First-principles data

| compound | case | functional | remark | result |
|---|---|---|---|---|
| SiCl3CH2CHCH2 on Si-terminated RhSi(011) (MnP prototype, axes b < a < c) | - | detailed balance with unit sticking on rev-vdW-DF2 | this method missed its lab check on binding energies | log₁₀ of the desorption rate coefficient in s⁻¹ at 200 °C 8.2; log₁₀ of the desorption rate coefficient in s⁻¹ at 300 °C 10.1; log₁₀ of the desorption rate coefficient in s⁻¹ at 400 °C 11.4 |
| AlN(10-10) slab with each top Al terminated by a single NH2 and each top N by a single H | Hf atom (in H4HfN2; bonded to 2 N, and to 3 N of the surface) of the adsorbed product of the step N-H* + N-Hf(NH2)3* → (N)2Hf(NH2)2* + NH3 (earlier: HfCl4 binds at N-H and loses Cl as HCl, then NH3 replaces the grafted group's Cl with NH2, releasing HCl (three times)), coverage 1.08 per nm² | r2SCAN ΔSCF on r2SCAN+rVV10 geometries | not checked against measurements; the product may have lower forms; less sure for a transition metal in a compound | hafnium 4f7/2 core-electron binding energy shift (ΔCEBE) from Hf bonded to 4 Cl in gaseous HfCl4 -4.14 eV; Hf 4f7/2 initial-state shift vs. Hf bound to 4 Cl in HfCl4(g) -3.07 eV; Hf 4f7/2 final-state shift (screening part only) vs. Hf bonded to 4 Cl in HfCl4(g) -1.07 eV |
| dissociative attachment process e + Si2F6 → F + SiF3SiF2⁻ in the gas phase | parent molecule: hexafluorodisilane | PBE0-D3(BJ)//ωB97X-D3(BJ) | not checked against measurements | thermodynamic threshold (T = 0 K) 4.10 eV |
| bare Co(0001) surface | C atom (bonded to H and 2 C, and to Co of the surface; one of 3 alike) of intact adsorbed benzene, coverage 1.19 per nm² | PBEsol ΔSCF on r2SCAN+rVV10 geometries | not checked against measurements | core-level C 1s binding-energy shift (relative to C bonded to H and 2 C in gaseous C6H6, after adding the adsorbate-free surface's work function) -0.98 eV |